InGaZnO$_{4}$ (amorphous), O atom (bonded to 2 In and 1 Ga; 3.41 Å from the defect) at an O vacancy holding one H (charge -1; as H on metal; the missing O was bonded to 1 In, 1 Ga and 1 Zn; nearest metals Ga at 1.4 Å, In at 1.7 Å, Zn at 2.2 Å, Zn at 3.3 Å and In at 3.5 Å) / r²SCAN (remark: such values missed their lab check; a learned potential made the glass; metals trap two of the electrons, and in HSE06 such forms are almost never as stable as charge +1) / ¹⁷O NMR quadrupolar coupling parameter C_Q 3.87 MHz / asymmetry parameter of the nuclear quadrupole interaction 0.60
amorphous InGaZnO_x (In/Ga/Zn molar ratio 2/2/1), O atom (bonded to 1 In, 1 Ga and 2 Zn; 3.81 Å from the defect) at interstitial H (charge -1; as H on metal; nearest metals Ga at 1.7 Å, Zn at 1.8 Å, Zn at 2.7 Å, Ga at 3.0 Å and Ga at 3.1 Å) / r²SCAN (remark: such values missed their lab check; a learned potential made the glass; usually not the lowest form at this charge) / ¹⁷O NMR quadrupolar coupling parameter C_Q 4.56 MHz / asymmetry parameter of the nuclear quadrupole interaction 0.48
a-InZnO (In:Zn = 1:3), O atom (bonded to 2 In and 2 Zn; 3.98 Å from the defect) at an O vacancy (charge +2; the missing O was bonded to 4 In; nearest metals In at 2.2 Å, In at 2.5 Å, In at 2.6 Å, In at 2.6 Å and Zn at 2.9 Å) / LAK on r2SCAN geometries (remark: such values missed their lab check; a learned potential made the glass) / ¹⁷O NMR quadrupolar coupling parameter C_Q 2.84 MHz
amorphous InGaZnO_x (In/Ga/Zn molar ratio 10/1/1), O atom (bonded to 2 In and 2 Ga at 1.93 to 2.22 Å), defect-free quenched configuration #3 / LAK on r2SCAN geometries (remark: such values missed their lab check; a learned potential made the glass; the sign means little, as η is near 1) / ¹⁷O NMR quadrupolar coupling parameter C_Q 1.36 MHz
amorphous Ga-Zn oxide (Ga:Zn = 2:1), O atom (bonded to 2 Ga and 1 Zn; 3.89 Å from the defect) at an O vacancy (charge +2; the missing O was bonded to 3 Ga; nearest metals Ga at 2.2 Å, Ga at 2.2 Å, Ga at 2.8 Å, Ga at 3.3 Å and Zn at 3.4 Å) / HSE06 on r2SCAN geometries (remark: such values missed their lab check; a learned potential made the glass; includes a lasting rearrangement of the glass) / ¹⁷O NMR quadrupolar coupling parameter C_Q 6.14 MHz
amorphous InGaZnO_x (In/Ga/Zn molar ratio 5/1/6), O atom (bonded to 2 In, 1 Ga and 1 Zn; 3.40 Å from the defect) at interstitial H (charge +1; as a hydroxyl; nearest metals Zn at 2.4 Å, Zn at 2.5 Å, In at 2.5 Å, Zn at 2.5 Å and Ga at 2.6 Å) / r²SCAN (remark: such values missed their lab check; a learned potential made the glass) / ¹⁷O NMR quadrupolar coupling parameter C_Q 2.71 MHz / asymmetry parameter of the nuclear quadrupole interaction 0.37
amorphous InGaZnO_x (In/Ga/Zn molar ratio 1/2/1), O atom (bonded to 2 In and 1 Ga; 2.40 Å from the defect) at an O vacancy holding one H (charge -1; as H on metal; the missing O was bonded to 1 In, 2 Ga and 1 Zn; nearest metals Ga at 1.8 Å, In at 2.0 Å, In at 2.2 Å, Zn at 2.5 Å and In at 3.2 Å) / HSE06 on r2SCAN geometries (remark: such values missed their lab check; a learned potential made the glass; the structure isn't a minimum in HSE06; metals trap two of the electrons, and in HSE06 such forms are almost never as stable as charge +1) / ¹⁷O NMR quadrupolar coupling parameter C_Q 3.94 MHz
a-GaZnO (Ga:Zn = 1:1), O atom (bonded to 2 Ga and 2 Zn; 3.81 Å from the defect) at interstitial H (charge +1; as a hydroxyl; nearest metals Ga at 2.4 Å, Ga at 2.6 Å, Zn at 2.6 Å, Zn at 2.6 Å and Zn at 2.6 Å) / LAK on r2SCAN geometries (remark: such values missed their lab check; a learned potential made the glass; includes a lasting rearrangement of the glass) / ¹⁷O NMR quadrupolar coupling parameter C_Q 2.53 MHz